Simulation summary

r2SCAN+rVV10 gives AlN(0001) at θ(F) = 0.75 ML with respect to top-layer Al, with 6.0 × 10¹⁴ HF cm⁻² adsorbed (surface area of 1.00 nm² per cell) (remark: a rebuilt layer, which a real surface needn't reach; the polar slab has an unscreened field) a highest occupied state of the slab's upper half relative to the vacuum level of -7.18 eV and a local LUMO energy in the slab's upper half (vacuum level as zero) of -2.84 eV.